Simulation summary

DFT (LDA) predicts that a (100)-oriented RbCaSb surface (P4/nmm, No. 129) (16.0 Å thick) (remark: doubtful: it includes the strain energy of another functional's geometry) has a surface energy of 0.5 J/m². DFT-r2SCAN gives the (110) surface of fergusonite LuNbO4 (C2/c) (4.7 Å film) a surface energy of 1.2 J/m². DFT-HSE06 predicts that a (100)-oriented MgZn₂S₂Te surface (Imm2, No. 44) (10.0 Å thick) has a surface energy of 0.3 J/m². DFT-PBEsol gives a (100)-oriented Sc₂Pd₂Ag surface (P4/mbm, No. 127) (7.3 Å thick) a surface energy of 1.6 J/m². DFT-PBEsol predicts that a (101̄0)-oriented FeNi₂ surface (P6̄2m, No. 189) (17.6 Å thick) has a surface energy of 2.4 J/m². DFT-r2SCAN gives a (100)-oriented ordered AlP₀.₂Sb₀.₈ surface (I4̄, No. 82) (9.5 Å thick) (remark: doubtful: it includes the strain energy of another functional's geometry) a surface energy of 1.1 J/m². vdW-DF-cx gives a (112̄0)-oriented ordered In₀.₅Al₁.₅NP surface (P3m1, No. 156) (8.8 Å thick) (remark: doubtful: it includes the strain energy of another functional's geometry) a surface energy of 0.3 J/m². DFT-r2SCAN gives a (100)-oriented Rh₃Ga surface (I4/mmm, No. 139) (5.7 Å thick) a surface energy of 2.2 J/m². DFT-HSE06 predicts that a (101̄1)-oriented Ta₆Ru₇ surface (R3̄m, No. 166) (13.1 Å thick) (remark: doubtful: it includes the strain energy of another functional's geometry) has a surface energy of 2.6 J/m². DFT-PBEsol predicts that a (112̄0)-oriented KIrF₆ surface (R3̄m, No. 166) (7.6 Å thick) has a surface energy of 0.1 J/m². DFT-r2SCAN gives a (110)-oriented VNiGa surface (I4mm, No. 107) (3.8 Å thick) a surface energy of 1.9 J/m². DFT-PBEsol predicts that a (100)-oriented SrNiGe₂ surface (Cmmm, No. 65) (6.2 Å thick) has a surface energy of 1.0 J/m². DFT-r2SCAN predicts that the (110) surface of LaY2In3 (P4/mmm) (10.6 Å film) has a surface energy of 0.9 J/m². MACE-MPA-0 (machine-learned potential) predicts that a (101)-oriented rutile VO₂ surface (P4₂/mnm, No. 136) (4.8 Å thick) has a surface energy of 0.9 J/m². r2SCAN+rVV10 predicts that a (101)-oriented Th₂Ge surface (I4/mcm, No. 140) (6.9 Å thick) has a surface energy of 1.5 J/m². DFT-PBEsol predicts that a (010)-oriented Pb₅CdS₆ surface (C2/m, No. 12) (6.2 Å thick) has a surface energy of 0.6 J/m². PET-OMat-S (machine-learned potential) predicts that a (110)-oriented ScZrRh₂ surface (Fm3̄m, No. 225) (9.1 Å thick) has a surface energy of 1.3 J/m². r2SCAN+SOC gives the (010) surface of Sc4N2Se3 (C2/m) (5.5 Å film) (remark: doubtful: it includes the strain energy of another functional's geometry) a surface energy of 1.2 J/m². DFT-PBEsol predicts that a (101̄0)-oriented NiIn₆Bi₂ surface (P6̄2m, No. 189) (6.9 Å thick) has a surface energy of 0.4 J/m². DFT-HSE06 predicts that a (112̄0)-oriented Au₂Cu₂Sn₃Bi surface (P3m1, No. 156) (10.7 Å thick) (remark: doubtful: it includes the strain energy of another functional's geometry) has a surface energy of 0.7 J/m². DFT-r2SCAN gives a (001)-oriented SrMoO₄ surface (P2₁/c, No. 14) (10.5 Å thick) a surface energy of 0.4 J/m². DFT-HSE06 gives the (100) surface of Ag2AlF5 (Immm) (9.2 Å film) a surface energy of 0.5 J/m². DFT-HSE06 gives a (010)-oriented ordered Cs₀.₂Rb₀.₈F surface (C2/m, No. 12) (4.0 Å thick) a surface energy of 0.3 J/m². DFT-PBEsol predicts that a (100)-oriented Hf₂Ti₃Ge₄ surface (P2₁/c, No. 14) (12.9 Å thick) has a surface energy of 1.9 J/m².